First-principles data

Formula, Space group, System, Theory, Remark, Result
low-density a-InGaZnO4 (ρ = 4.75 g/cm³), -, "H atom (of a hydroxyl; nearest O at 0.968 and 2.53 Å; its O has In at 2.06 Å (which has 4 O), In at 2.30 Å (5 O)) at interstitial H (charge +1; as a hydroxyl; nearest metals In at 2.6 Å, In at 2.6 Å, Zn at 3.7 Å, Zn at 3.7 Å and Zn at 3.8 Å)", HSE06 on r2SCAN geometries, "such values missed their lab check, which had only other elements; a learned potential made the glass", quadrupole coupling C_Q of ²H 0.299 MHz; field-gradient asymmetry η 0.09
a-Al2O3 with 7.2 F/nm², -, "reaction F* + MoOCl4 → MoOFCl4* (bound by one of its O in the place of that F), lateral cell area: 1.11 nm²", r2SCAN+rVV10, this method missed its lab check on barriers; includes a rearrangement of the surface; one patch of a glass that a learned potential made; the slab has a lower form, activation barrier (from the adsorbed state) 1.07 eV
SiMe3Cl adsorbed on α-cristobalite SiO2(101) with 4.9 F per nm², -, "adsorbed without dissociation, 0.61/nm²", rev-vdW-DF2//r2SCAN+rVV10, not checked against measurements, adsorption energy (negative if bound) -0.37 eV
"gas-phase electron–MgClBr collision process yielding the MgBr⁺ fragment ion, a neutral Cl atom and 2 free electrons", -, -, PBE0-D3(BJ)//ωB97X-D3(BJ), not checked against measurements, thermochemical threshold energy at 0 K 12.29 eV
elemental ruthenium, P6_3/mmc, "[1-210] step (for a miscut toward (10-10)) on the (10-11) surface, single-height step modelled by the stepped (20-21) surface without reconstruction, terraces 8.5 Å across ending in two closely spaced planes, edge termination ranked second in stability by PBEsol, whose most undercoordinated atom is 6-coordinate Ru", DFT-PBEsol, such dipoles came out smaller than the few measured ones, step dipole moment per period (positive if it lowers the work function) 0.287 D
monoclinic HfO2, P21/c, "interstitial C, in the lowest form on its migration path", DFT-r2SCAN, a rival form or path lies close; not checked against measurements, "lowest principal value of the elastic dipole (positive if it expands the crystal) (charge -2, Fermi level at the valence band top) 7.2 eV; middle principal value of the elastic dipole (positive if it expands the crystal) (charge -2, Fermi level at the valence band top) 12.9 eV; highest principal value of the elastic dipole (positive if it expands the crystal) (charge -2, Fermi level at the valence band top) 20.9 eV"
diamond cubic elemental silicon, -, "substitutional manganese, charge -1, spin 2, about Cs symmetry, nucleus: Si with 3 Si at 2.32 to 2.36 Å and 1 Mn at 2.43 Å, 2.43 Å from the atom with the most spin, mean of 2 alike", DFT-HSE06, may be spin-contaminated; the isotropic part lacks core polarization, isotropic ²⁹Si hyperfine coupling a 25.7 MHz; axial ²⁹Si hyperfine coupling b (A∥ = a + 2b) 1.79 MHz
adsorbed CH3CH(CH3)OH on W(110), -, -, optB88-vdW//rev-vdW-DF2, the same calculation in rev-vdW-DF2 missed its lab check, "adsorption energy (negative if bound) -1.09 eV; formation energy (against CH4(g), H2O(g) and H2(g)) 1.03 eV"
reaction Mo(N(CH3)2)2(NH)* → Mo(HN(CH3)2)(N(CH3)2)N* on Mo/N-terminated β-Mo2N(001), -, -, rev-vdW-DF2, this method puts whole depositions too far uphill, reaction energy (each species adsorbed separately) 0.37 eV
bare Cu(100) surface, -, "ordered monolayer of the thiol C2H6S (R-SH → RS* + ½ H2, R = ethyl), 4.51 molecules per square nanometre, with 2 in the computational cell", rev-vdW-DF2, this kind of calculation missed its lab check; without the metal adatoms that real thiolates bind; such changes were mostly too negative, change in work function on coating -1.32 eV